Simulation summary

KLiCdSe2 [C2/m, #12] / DFT (PBEsol) / harmonic average of the effective mass of holes over crystal directions: 0.555 m₀
Co7AuIn4 [P-6m2, #187] / PBEsol+SOC / density of states within about 0.4 eV of the Fermi energy: 1.441 states/eV per atom / maximum atom-resolved spin moment: 1.642 Bohr magnetons / magnitude of the largest atomic orbital magnetic moment: 0.145 Bohr magnetons
CrRu3 [Pm-3m, #221] / MACE-MPA-0 (machine-learned potential) / B0: 266 GPa
CaPb2Te3 [C2/m] / PET-MAD-S 1.6 (machine-learned potential) / VRH shear modulus G: 21.70 GPa / Young's modulus E in the Hill approximation: 54.90 GPa / highest zone-center phonon frequency of the computed cell: 160.7 cm^-1 / energy relative to the ordered Immm structure: 5.045 meV/atom / Voigt-Reuss-Hill Poisson ratio ν_VRH: 0.265 / polycrystalline longitudinal sound velocity: 3.165 km/s
Nb2MoO8 [Cmm2, #35] / r2SCAN meta-GGA / density ρ: 4.418 g cm⁻³ / mean NN distance: 1.842 Å / cell parameter a: 3.778 Å / b: 20.61 Å / lattice parameter c: 3.957 Å / mean bond length between the Nb site and its 5 nearest neighbours: 1.962 Å
Ti2SnSe6 [P-31m] / rev-vdW-DF2 / volume: 23.2 Å³ per atom
Cd3SSe2 [P3m1], +3.6% uniaxial strain along [0001] / SevenNet-l3i5+D3(BJ) (machine-learned potential) / E(ε) − E(0): 6.196 meV/atom / longitudinal stress in uniaxial tension (+) or compression (−): 2.079 GPa
Mn2As2O7 [C2/m], spins alternating (001) planes / r2SCAN meta-GGA / magnetic moment: 0.00 μB per atom
KCrO2 [C2/m, #12] / DFT (PBEsol) / maximum atom-resolved spin moment: 2.708 Bohr magnetons
Ga5B3N7P [P3m1, #156] / rVV10 (remark: without LO-TO splitting) / ω_max(Γ): 1112 cm^-1
MnFe3P4 [Pmm2, #25] / DFT (PBEsol) / formation enthalpy: -0.34 eV/atom
Ba2SiO2S2 [P21/m, #11] / MACE-MPA-0 (machine-learned potential) / B0: 36 GPa
half-Heusler YNiSb, (001)-plane biaxial strain: -0.8% / SCAN / E(ε) − E(0): 2.196 meV/atom / mean biaxial stress (tension positive): -2.000 GPa
NaCuMnSe2 [Cm, #8], (001)-plane biaxial strain: +1.6% / MACE-MPA-0 (machine-learned potential) / volume: 21.9 Å³ per atom
MoRuIrO6 [P-3m1, #164], P = 6 GPa / r2SCAN meta-GGA / magnetic moment: 0.21 μB per atom
α-SnS [Pnma, #62], +1.6% biaxial strain in (001), no Poisson relaxation / r2SCAN meta-GGA / harmonic average of the effective mass of holes over crystal directions: 0.644 m₀ / E(ε) − E(0): 2.452 meV/atom / mean biaxial stress (tension positive): 0.963 GPa [measured: unstrained SnS (orthorhombic, Pnma): hole mass = 0.95 m_e (density-of-states)]